First-principles data

## Zr₂Ge (I4/mcm), compare: mixture
LDA against the same mixture relaxed again results
LDA decomposition energy (compound minus competing-phase mixture): -22 meV atom⁻¹